Computed values

Compound  Space group  Case  Theory  Remark  Quadrupole coupling eQVzz/h of ⁷⁵As [MHz]  Field-gradient asymmetry η  Net spin on the atom (in its Voronoi cell) [electrons]  Net s spin on the atom (in its PAW sphere) [electrons]  Net p spin on the atom (in its PAW sphere) [electrons]
zinc-blende GaAs  F-43m  As on Ga's site next to a vacancy of Ga, charge 0, spin 1/2, about C1 symmetry, nucleus: As with 4 Ga at 2.46 to 2.48 Å, 4.06 Å from the atom with the most spin  HSE06  probably depends on the cell's size  24.4  0.47  0.044  0.001  0.026